Computed values

monoclinic RbThZrP3 in P21/m / HSEsol / computed band gap: 0.60 eV
orthorhombic Ca2BeN2 in Ibam / HSE06 / computed band gap: 2.77 eV
monoclinic ZnIn2SnN4 in Pc / r2SCAN+rVV10 / computed band gap: 0.24 eV
rhombohedral Gd3ErTi4O14 in R-3m / HSE06 (remark: 4f levels left out) / computed band gap: 4.42 eV